formula, space group, system, functional, remark, CQ(⁹¹Zr) [MHz]
monoclinic O2Zr, P2_1/c, "Sc–N complex (Sc_Zr–N_O), charge -1, spin 1/2, on the O site with 4 Zr at a mean 2.21 Å, about C1 symmetry, nucleus: Zr with 6 O at 2.09 to 2.25 Å and 1 N at 2.21 Å, 2.21 Å from the atom with the most spin", DD-PBE0 on HSE06 geometries, "this charge is never the stable one; the sign means little, as η is near 1", -24.7
HfZrO4, Pc, "Pt on Hf's site, polar orthorhombic phase, Hf and Zr in alternate (001) planes, charge -3, spin 1/2, about C1 symmetry, nucleus: Zr with 7 O at 2.07 to 2.32 Å, 3.9 Å from the atom with the most spin", DD-PBE0 on HSE06 geometries, "not checked against measurements; this charge is never the stable one; the sign means little, as η is near 1", 23.8